## amorphous InGaZnO4 (cooled at 3 K/ps), O atom (of those within 4 Å) whose 1s level changes most at an O vacancy (charge 0)
r²SCAN with a full core hole results
remark: such values missed their lab check; a learned potential made the glass; some sites may ionize in a larger cell; some sites include a lasting rearrangement of the glass
O K-edge NEXAFS centroid shift scatter (1σ, N = 31 sites): 0.21 eV
change in centroid energy of an atom's O K-edge absorption on introducing the defect, averaged over the 5 sites with a first coordination shell of 1 In and 2 Ga: 0.10 eV
average defect-induced shift in the spectral centroid of the O K edge, same atom with and without the defect, for the 6 absorbing sites bonded to 1 In, 1 Ga and 1 Zn: -0.06 eV

## amorphous In-Ga-Zn oxide (In:Ga:Zn = 2:1:2), hydroxyl's O at interstitial H (charge +1)
LAK with a full core hole on r²SCAN geometries results
remark: such values missed their lab check; a learned potential made the glass; some sites aren't minima in HSE06; some sites include a lasting rearrangement of the glass
O K-edge NEXAFS centroid shift scatter (1σ, N = 28 sites): 0.25 eV
mean O K-edge center-of-mass shift with respect to the defect-free structure at the same site, 4 sites bonded to 2 In: 0.97 eV
change in centroid energy of an atom's O K-edge absorption on introducing the defect, averaged over the 3 sites with a first coordination shell of 2 In and 1 Ga: 1.17 eV
change in centroid energy of an atom's O K-edge absorption on introducing the defect, averaged over the 6 sites with a first coordination shell of 2 In and 1 Zn: 1.16 eV
change in centroid energy of an atom's O K-edge absorption on introducing the defect, averaged over the 4 sites with a first coordination shell of 1 In and 1 Zn: 0.93 eV
change in centroid energy of an atom's O K-edge absorption on introducing the defect, averaged over the 4 sites with a first coordination shell of 1 In and 2 Zn: 0.72 eV